Crystal & Case & Theory & Remark & Result \\
\hline
amorphous In-Ga oxide (In:Ga = 3:1) & In atom (neighbours O at 2.11, 2.14, 2.16 and 2.21 Å; nearest metal In at 2.90 Å; 2.14 Å from the defect) with the most spin in its sphere at an O vacancy with one H 3.4 Å away (charge 0; as H on metal; the missing O was bonded to 2 In and 1 Ga; the metals nearest to the vacant site are In at 2.0 Å, In at 2.1 Å, In at 3.4 Å, In at 3.5 Å and In at 3.7 Å) & r2SCAN & a learned potential made the glass; this form is never the stable one in HSE06 & s-orbital spin population in the atom's PAW sphere 0.083 electrons; p-orbital spin population in the atom's PAW sphere 0.063 electrons; d-orbital spin population in the atom's PAW sphere 0.009 electrons \\
a-Ga-Zn-O (cation ratio Ga:Zn = 2:1) & O atom (neighbours Ga at 1.85 Å (which has 4 O), Ga at 1.87 Å (3 O), Zn at 2.15 Å (5 O); 3.6 Å from the defect) at an O vacancy holding one H (charge 0; as H on metal; the missing O was bonded to 2 Ga and 1 Zn; nearest metals Ga at 1.8 Å, Ga at 1.9 Å, Zn at 3.3 Å, Ga at 3.3 Å and Ga at 3.3 Å) & LAK on r2SCAN geometries & a learned potential made the glass; the structure isn't a minimum in HSE06; it may ionize in a larger cell; this form is never the stable one in HSE06 & s-orbital spin population in the atom's PAW sphere 0.007 electrons; p-orbital spin population in the atom's PAW sphere 0.065 electrons \\
amorphous Ga2O3 & Ga atom (neighbours O at 1.84, 1.85, 1.89 and 1.91 Å; nearest metal Ga at 3.01 Å; 4.41 Å from the defect) at an O vacancy with one H 2.5 Å away (charge 0; as H on metal; the missing O was bonded to 3 Ga; the metals nearest to the vacant site are Ga at 1.8 Å, Ga at 1.8 Å, Ga at 2.5 Å, Ga at 3.1 Å and Ga at 3.4 Å) & HSE06 on r2SCAN geometries & a learned potential made the glass; this form is never the stable one in HSE06 & s-orbital spin population in the atom's PAW sphere 0.005 electrons; p-orbital spin population in the atom's PAW sphere 0.005 electrons; d-orbital spin population in the atom's PAW sphere 0.001 electrons \\
InGaZnO$_4$ in the amorphous phase & Zn atom (neighbours O at 1.89, 1.89 and 2.12 Å; H at 1.65 Å; nearest metal Ga at 2.89 Å; 1.65 Å from the defect) at an O vacancy holding one H (charge 0; as H on metal; the missing O was bonded to 2 Ga and 1 Zn; nearest metals Ga at 1.7 Å, Ga at 1.8 Å, Zn at 2.0 Å, Zn at 3.8 Å and In at 3.8 Å) & LAK on r2SCAN geometries & a learned potential made the glass; it may ionize in a larger cell; this form is never the stable one in HSE06 & s-orbital spin population in the atom's PAW sphere 0.008 electrons; p-orbital spin population in the atom's PAW sphere 0.014 electrons; d-orbital spin population in the atom's PAW sphere 0.012 electrons \\
amorphous indium gallium zinc oxide with an atomic ratio of In:Ga:Zn = 1:1:2 & O atom (neighbours Zn at 1.95 Å (which has 4 O), In at 2.16 Å (5 O), In at 2.17 Å (5 O); 3.26 Å from the defect) at an O vacancy with one H 3.6 Å away (charge 0; as H on metal; the missing O was bonded to 1 In, 1 Ga and 2 Zn; the metals nearest to the vacant site are In at 2.0 Å, In at 2.0 Å, Zn at 2.1 Å, Ga at 2.6 Å and Zn at 3.3 Å) & LAK on r2SCAN geometries & a learned potential made the glass; it may ionize in a larger cell; this form is never the stable one in HSE06 & s-orbital spin population in the atom's PAW sphere 0.009 electrons; p-orbital spin population in the atom's PAW sphere 0.045 electrons \\
amorphous Ga-Zn oxide (Ga:Zn = 1:2) & H atom (neighbours Zn at 1.65 Å (which has 3 O), Zn at 1.71 Å (3 O); nearest O at 2.91 and 2.96 Å) at an O vacancy holding one H (charge 0; as H on metal; the missing O was bonded to 1 Ga and 2 Zn; nearest metals Zn at 1.7 Å, Ga at 1.9 Å, Zn at 2.3 Å, Zn at 3.2 Å and Zn at 3.4 Å) & HSE06 on r2SCAN geometries & a learned potential made the glass; it may ionize in a larger cell; this form is never the stable one in HSE06 & s-orbital spin population in the atom's PAW sphere 0.038 electrons \\
amorphous indium gallium zinc oxide with an atomic ratio of In:Ga:Zn = 2:3:1 & In atom (neighbours O at 2.09, 2.12, 2.12, 2.18 and 2.47 Å; nearest metal Ga at 3.00 Å; 5.31 Å from the defect) at an O vacancy holding one H (charge 0; as H on metal; the missing O was bonded to 1 In and 2 Ga; nearest metals Ga at 1.7 Å, In at 2.2 Å, Ga at 2.4 Å, Ga at 3.4 Å and Ga at 3.8 Å) & r2SCAN & a learned potential made the glass; this form is never the stable one in HSE06 & s-orbital spin population in the atom's PAW sphere 0.027 electrons; p-orbital spin population in the atom's PAW sphere 0.026 electrons; d-orbital spin population in the atom's PAW sphere 0.014 electrons \\
amorphous In-Ga-Zn oxide (In:Ga:Zn = 2:1:1) & In atom (neighbours O at 2.08, 2.10, 2.12 and 2.14 Å; nearest metal Ga at 2.99 Å; 1.84 Å from the defect) at an O vacancy with one H 3.4 Å away (charge 0; as H on metal; the missing O was bonded to 3 In and 1 Zn; the metals nearest to the vacant site are Ga at 1.7 Å, In at 1.8 Å, In at 2.3 Å, Zn at 2.9 Å and In at 3.6 Å) & r2SCAN & a learned potential made the glass; this form is never the stable one in HSE06 & s-orbital spin population in the atom's PAW sphere 0.018 electrons; p-orbital spin population in the atom's PAW sphere 0.018 electrons; d-orbital spin population in the atom's PAW sphere 0.010 electrons \\
a-In-Ga-O (cation ratio In:Ga = 1:2) & Ga atom (neighbours O at 1.81, 1.84, 1.86 and 1.87 Å; nearest metal Ga at 2.93 Å; 7.22 Å from the defect) at an O vacancy holding one H (charge 0; as H on metal; the missing O was bonded to 4 Ga; nearest metals Ga at 1.7 Å, Ga at 2.0 Å, Ga at 2.1 Å, Ga at 2.1 Å and Ga at 3.3 Å) & LAK on r2SCAN geometries & a learned potential made the glass; this form is never the stable one in HSE06 & s-orbital spin population in the atom's PAW sphere 0.003 electrons; p-orbital spin population in the atom's PAW sphere 0.003 electrons; d-orbital spin population in the atom's PAW sphere 0.001 electrons \\
amorphous indium gallium zinc oxide with an atomic ratio of In:Ga:Zn = 1:2:1 & O atom (neighbours Zn at 1.91 Å (which has 4 O), Ga at 1.97 Å (4 O), Zn at 2.11 Å (5 O), In at 2.15 Å (6 O); 3.38 Å from the defect) at an O vacancy holding one H (charge 0; as H on metal; the missing O was bonded to 1 In, 1 Ga and 1 Zn; nearest metals Zn at 1.7 Å, Ga at 2.0 Å, In at 2.6 Å, Ga at 3.1 Å and Ga at 3.3 Å) & LAK on r2SCAN geometries & a learned potential made the glass; it may ionize in a larger cell; this form is never the stable one in HSE06 & s-orbital spin population in the atom's PAW sphere 0.005 electrons; p-orbital spin population in the atom's PAW sphere 0.041 electrons \\
a-In-Zn-O (cation ratio In:Zn = 5:1) & Zn atom (neighbours O at 1.93, 1.98, 1.98 and 2.11 Å; nearest metal Zn at 3.15 Å; 4.17 Å from the defect) at interstitial H (charge 0; as H on metal; nearest metals Zn at 1.8 Å, In at 2.2 Å, In at 2.8 Å, In at 3.0 Å and Zn at 3.1 Å) & LAK on r2SCAN geometries & a learned potential made the glass; the structure isn't a minimum in HSE06; this form is never the stable one in HSE06 & s-orbital spin population in the atom's PAW sphere -0.003 electrons; p-orbital spin population in the atom's PAW sphere 0.004 electrons; d-orbital spin population in the atom's PAW sphere 0.024 electrons \\
amorphous indium gallium zinc oxide with an atomic ratio of In:Ga:Zn = 3:1:1 & Zn atom (neighbours O at 1.94, 1.99 and 2.00 Å; H at 1.74 Å; nearest metal In at 2.85 Å; 1.74 Å from the defect) at an O vacancy holding one H (charge 0; as H on metal; the missing O was bonded to 2 In and 1 Zn; nearest metals In at 1.9 Å, Zn at 2.0 Å, In at 2.5 Å, Ga at 3.3 Å and In at 3.5 Å) & HSE06 on r2SCAN geometries & a learned potential made the glass; it may ionize in a larger cell; this form is never the stable one in HSE06 & s-orbital spin population in the atom's PAW sphere 0.000 electrons; p-orbital spin population in the atom's PAW sphere 0.008 electrons; d-orbital spin population in the atom's PAW sphere 0.011 electrons \\
a-In-Zn-O (cation ratio In:Zn = 2:1) & In atom (neighbours O at 2.13, 2.17, 2.17 and 2.18 Å; nearest metal Zn at 3.10 Å; 2.05 Å from the defect) with the most spin in its sphere at an O vacancy holding one H (charge 0; as H on metal; the missing O was bonded to 2 In and 1 Zn; nearest metals In at 2.1 Å, In at 2.2 Å, Zn at 2.8 Å, In at 3.5 Å and Zn at 3.7 Å) & r2SCAN & a learned potential made the glass; it may ionize in a larger cell; this form is never the stable one in HSE06 & s-orbital spin population in the atom's PAW sphere 0.154 electrons; p-orbital spin population in the atom's PAW sphere 0.088 electrons; d-orbital spin population in the atom's PAW sphere 0.001 electrons \\
amorphous In-Ga-Zn oxide (In:Ga:Zn = 3:1:2) & O atom (neighbours Ga at 1.85 Å (which has 4 O), In at 2.13 Å (3 O), In at 2.14 Å (5 O); 3.47 Å from the defect) at an O vacancy holding one H (charge 0; as H on metal; the missing O was bonded to 2 In and 1 Ga; nearest metals Ga at 1.8 Å, In at 2.4 Å, In at 2.5 Å, Ga at 3.1 Å and Zn at 3.2 Å) & r2SCAN & a learned potential made the glass; it may ionize in a larger cell; this form is never the stable one in HSE06 & s-orbital spin population in the atom's PAW sphere 0.011 electrons; p-orbital spin population in the atom's PAW sphere 0.046 electrons \\
amorphous In-Ga-Zn oxide (In:Ga:Zn = 4:2:3) & In atom (neighbours O at 2.09, 2.10 and 2.13 Å; nearest metal Ga at 3.29 Å; 1.86 Å from the defect) with the most spin in its sphere at an O vacancy holding one H (charge 0; as H on metal; the missing O was bonded to 3 In and 1 Zn; nearest metals In at 1.9 Å, In at 2.4 Å, Zn at 2.5 Å, In at 2.6 Å and Zn at 3.6 Å) & HSE06 on r2SCAN geometries & a learned potential made the glass; it may ionize in a larger cell; this form is never the stable one in HSE06 & s-orbital spin population in the atom's PAW sphere 0.238 electrons; p-orbital spin population in the atom's PAW sphere 0.091 electrons; d-orbital spin population in the atom's PAW sphere -0.001 electrons \\
amorphous Ga-Zn oxide (Ga:Zn = 1:5) & O atom (neighbours Ga at 1.85 Å (which has 3 O), Ga at 1.93 Å (5 O), Zn at 2.10 Å (4 O), Zn at 2.20 Å (4 O); 2.34 Å from the defect) at an O vacancy with one H 2.4 Å away (charge 0; as H on metal; the missing O was bonded to 1 Ga and 3 Zn; the metals nearest to the vacant site are Ga at 1.7 Å, Zn at 2.1 Å, Zn at 2.1 Å, Zn at 2.5 Å and Ga at 3.2 Å) & LAK on r2SCAN geometries & a learned potential made the glass; this form is never the stable one in HSE06 & s-orbital spin population in the atom's PAW sphere 0.007 electrons; p-orbital spin population in the atom's PAW sphere 0.069 electrons \\